Calculations on an O atom (bonded to 2 In and 1 Ga; to 3 In and 1 Ga without the defect; 3.07 Å from the defect) at an O vacancy holding one H (charge -1; as H on metal; the missing O was bonded to 2 In and 1 Ga; nearest metals In at 2.0 Å, In at 2.0 Å, In at 3.4 Å, In at 3.4 Å and In at 3.5 Å) in amorphous In-Ga oxide (In:Ga = 3:1) with HSE06 on r²SCAN geometries (remark: such values missed their lab check; a learned potential made the glass; metals trap two of the electrons, and in HSE06 such forms are almost never as stable as charge +1) yield a ¹⁷O quadrupole coupling constant (C_Q) of 4.43 MHz.
With r2SCAN meta-GGA, we obtain for H in an interstitial position (H_i) in cubic Y2O3 (Ia-3, #206) (charge +1, C1 symmetry, local vibrational mode: the highest of 3, mainly a stretch of O-H) a proportion of the vibrational mode's kinetic energy localised on the hydrogen of the defect of 0.94, a fractional contribution to the kinetic energy of the mode from one oxygen atom located 0.99 Å from the defect hydrogen of 0.06 and an angle of the mode eigenvector to a ⟨111⟩ axis at the defect's hydrogen atom of 10 °.